crystal	symmetry	case	functional	remark	result
MgZn3Se4	P-43m	C on Se's site, an ordered alloy, with the pure elements as reservoirs	DFT-HSE06	not checked against measurements	defect formation energy at mid-gap 5.88 eV; q minimizing the formation energy E_f(q) at EF = Eg/2 above the VBM -1 e; charge-state +3 formation energy (EF at the VB maximum) 5.38 eV; charge-state +1 formation energy (EF at the VB maximum) 5.85 eV; charge-state 0 formation energy (EF at the VB maximum) 6.51 eV; charge-state -1 formation energy (EF at the VB maximum) 7.20 eV
ordered InAs0.25P0.75	P-43m	Fe interstitial (Fe_i), ordered alloy, chemical potentials referenced to the elemental phases	rev-vdW-DF2 with HSE06 band edges	a lower state may be missing; not checked against measurements	defect formation energy at mid-gap 2.05 eV; q minimizing the formation energy E_f(q) at EF = Eg/2 above the VBM 1 e
BiSbTe3	P2/m	Bi-site Ru (RuBi), ordered alloy, chemical potentials referenced to the elemental phases	DFT-HSE06	an unsure finite-size correction; a hybrid suits this metal reservoir poorly; not checked against measurements	defect formation energy at mid-gap 0.35 eV; q minimizing the formation energy E_f(q) at EF = Eg/2 above the VBM -1 e; charge-state 0 formation energy (EF at the VB maximum) 0.63 eV; charge-state -1 formation energy (EF at the VB maximum) 0.66 eV
tetragonal PbTiO3	P4mm	Ir on Ti's site, with the pure elements as reservoirs	r2SCAN with HSE06 band edges	not checked against measurements	defect formation energy at mid-gap 8.60 eV; q minimizing the formation energy E_f(q) at EF = Eg/2 above the VBM -1 e
Al7BN8	Cm	B-site Re (ReB), ordered alloy, chemical potentials referenced to the elemental phases	rev-vdW-DF2 with HSE06 band edges	not checked against measurements	defect formation energy at mid-gap 3.99 eV; q minimizing the formation energy E_f(q) at EF = Eg/2 above the VBM 1 e
ordered In0.25Al0.75P	P-43m	In-site Au (AuIn), ordered alloy, chemical potentials referenced to the elemental phases	rev-vdW-DF2 with HSE06 band edges	not checked against measurements	defect formation energy at mid-gap 1.86 eV; q minimizing the formation energy E_f(q) at EF = Eg/2 above the VBM -1 e
Si2CN4	Aea2	C-site Re (ReC), Δμi = 0 for all elements, relative to the elemental phases	rev-vdW-DF2 with HSE06 band edges	not converged with the cell's size; not checked against measurements	defect formation energy at mid-gap 3.68 eV; q minimizing the formation energy E_f(q) at EF = Eg/2 above the VBM -1 e
ceria (CeO2)	Fm-3m	Au interstitial (Au_i), Δμi = 0 for all elements, relative to the elemental phases	DFT-HSE06	a lower state may be missing; not checked against measurements	defect formation energy at mid-gap 4.29 eV; q minimizing the formation energy E_f(q) at EF = Eg/2 above the VBM 3 e; charge-state +3 formation energy (EF at the VB maximum) -1.15 eV; charge-state +1 formation energy (EF at the VB maximum) 2.63 eV; charge-state 0 formation energy (EF at the VB maximum) 5.60 eV
wurtzite BeO	P63mc	Be-site Au (AuBe), Δμi = 0 for all elements, relative to the elemental phases	r2SCAN with HSE06 band edges	not converged with the cell's size; not checked against measurements	defect formation energy at mid-gap 9.93 eV; q minimizing the formation energy E_f(q) at EF = Eg/2 above the VBM -1 e
ordered Sc0.125Al0.875N	Cm	Al-site Mn (MnAl), chemically ordered alloy, 2a site, 4 N neighbors, mean bond length 1.91 Å, elemental reservoirs	rev-vdW-DF2 with HSE06 band edges	not checked against measurements	defect formation energy at mid-gap 3.38 eV; q minimizing the formation energy E_f(q) at EF = Eg/2 above the VBM 0.00 e
ordered GeSe0.25S0.75	P-1	Ge-site In (InGe), ordered alloy phase, 2i site with 3 S in the first coordination shell, ⟨d⟩ = 2.44 Å, atoms exchanged with pure-element reservoirs	DFT-HSE06	not checked against measurements	defect formation energy at mid-gap -0.28 eV; q minimizing the formation energy E_f(q) at EF = Eg/2 above the VBM -1 e; charge-state +1 formation energy (EF at the VB maximum) -0.57 eV; charge-state 0 formation energy (EF at the VB maximum) -0.09 eV; charge-state -1 formation energy (EF at the VB maximum) 0.54 eV
ordered GeSe0.75S0.25	P-1	Mn interstitial (Mn_i), ordered alloy, chemical potentials referenced to the elemental phases	DFT-HSE06	a lower state may be missing; a hybrid suits this metal reservoir poorly; not checked against measurements	defect formation energy at mid-gap 0.07 eV; q minimizing the formation energy E_f(q) at EF = Eg/2 above the VBM 2 e; charge-state +2 formation energy (EF at the VB maximum) -1.40 eV; charge-state +1 formation energy (EF at the VB maximum) -0.51 eV; charge-state 0 formation energy (EF at the VB maximum) 0.62 eV
rutile GeO2	-	Pt interstitial (Pt_i), Δμi = 0 for all elements, relative to the elemental phases	DFT-HSE06	a lower state may be missing; a hybrid suits this metal reservoir poorly; not checked against measurements	defect formation energy at mid-gap 6.38 eV; q minimizing the formation energy E_f(q) at EF = Eg/2 above the VBM 2 e; charge-state +4 formation energy (EF at the VB maximum) -0.69 eV; charge-state +2 formation energy (EF at the VB maximum) 2.60 eV; charge-state +1 formation energy (EF at the VB maximum) 5.54 eV; charge-state 0 formation energy (EF at the VB maximum) 8.89 eV
monoclinic As2Se3	-	As-site vanadium, 4e site, 3 × Se at avg. 2.42 Å, all Δμ = 0 vs. the pure elements	rev-vdW-DF2 with HSE06 band edges	not checked against measurements	defect formation energy at mid-gap -0.19 eV; q minimizing the formation energy E_f(q) at EF = Eg/2 above the VBM 0.00 e
ordered Ga0.5Al0.5Sb	P-4m2	Ga-site Bi (BiGa), ordered alloy, chemical potentials referenced to the elemental phases	rev-vdW-DF2 with HSE06 band edges	not checked against measurements	defect formation energy at mid-gap 1.64 eV; q minimizing the formation energy E_f(q) at EF = Eg/2 above the VBM 0.00 e
rock-salt PbSe	Fm-3m	interstitial O, with the pure elements as reservoirs	rev-vdW-DF2 with HSE06 band edges	a lower state may be missing; not checked against measurements	defect formation energy at mid-gap -0.69 eV; q minimizing the formation energy E_f(q) at EF = Eg/2 above the VBM -2 e